[B3LYP-D4/C-PCM with no outer waters] neutral complex [WF4(OH)(H2O)] in water, spin-1/2 octahedral complex: minimum tungsten-to-fluorine bond distance = 1.900 angstrom, d_max(W–F) = 1.945 angstrom, bond distance between tungsten and the hydroxyl oxygen = 1.813 angstrom, length of the W–O(aqua) bond = 2.145 angstrom
[B3LYP-D4/C-PCM with no outer waters] [WF6(OH)]⁻ in aqueous solution, capped octahedral, singlet: minimum tungsten-to-fluorine bond distance = 1.914 angstrom, d_max(W–F) = 1.943 angstrom, bond distance between tungsten and the hydroxyl oxygen = 1.885 angstrom